Crystal & System & Functional & Remark & B–C distance for the scissile bond (attacked to departing atom) [Å] & Distance between the attacked B and the F of the molecule [Å] & F(molecule)–H(transferred) distance [Å] & Distance between the leaving C and the transferred H [Å] \\
\hline
amorphous SiBCN containing 8 atomic percent hydrogen (modeled as Si$_{28}$B$_{24}$N$_{54}$C$_8$H$_{10}$) & reaction B-C + HF → B-F + H-C of one molecule with one B-C bond, at one 1.55 Å bond picked for a low transition state, with the attacked B bonded to 2 N and 1 C, and the leaving C to 3 B and 1 Si at angles of 93°, 99° and 105° to the bond, in the product & r²SCAN+rVV10 & the glass is a bond-switching model & 2.45 & 1.37 & 3.85 & 1.12 \\